Calculated properties

With DFT (PBEsol), we obtain for PbCdOCl2 [P21/c] (remark: without LO-TO splitting) a highest optical phonon frequency at Γ of 496 1/cm.

Calculations on Cd₅SeTe₄ [No. 44] with bond-order (force field) (remark: without LO-TO splitting) yield a highest optical phonon frequency at Γ of 211 1/cm.

With DFT (PBEsol), we obtain for ScPtIn₂ [No. 139] (remark: without LO-TO splitting) a highest optical phonon frequency at Γ of 200 1/cm.

Calculations on Sn4GeSe5 [I4] with r2SCAN meta-GGA (remark: without LO-TO splitting) yield a highest optical phonon frequency at Γ of 165 1/cm.

With PET-OMat-S (machine-learned potential), we obtain for Ni3AuSb8 [R-3] (remark: without LO-TO splitting) a highest optical phonon frequency at Γ of 228 1/cm.

With DFT (PBEsol), we obtain for NbMo6 [R-3] (remark: without LO-TO splitting) a highest optical phonon frequency at Γ of 249 1/cm.

With rVV10, we obtain for TaSiTe [No. 129] (remark: without LO-TO splitting) a highest optical phonon frequency at Γ of 386 1/cm.

Calculations on SrMg₃SnN₄ [No. 8] with PET-OMAD-S (machine-learned potential) (remark: without LO-TO splitting) yield a highest optical phonon frequency at Γ of 697 1/cm.